Simulation summary

Formula; Space group; System; Theory; Remark; Surface energy per unit area [J/m²]
Sr4Ca4Ti3Ge5O24; P1; (101) surface plane; r2SCAN meta-GGA; -; 1.28
Be23Si5N22; Pm; (100) surface plane; r2SCAN meta-GGA; -; 1.92
C2SO4F4; P21/c; (110) surface plane; r2SCAN+rVV10; -; 0.11
CaCuN; P42/mmc; (001) surface plane; r2SCAN meta-GGA; -; 1.33
TaAs; I41md; (112) surface; r2SCAN meta-GGA; -; 2.01
Na4Cd2Bi2O; I4/mmm; (101) surface plane; r2SCAN+rVV10; may be polar; 0.57
MnCo3; P4/mmm; (110) surface; r2SCAN meta-GGA; -; 2.60
Cu3ScTi3O9; P3; (10-10) surface plane; r2SCAN meta-GGA; -; 0.90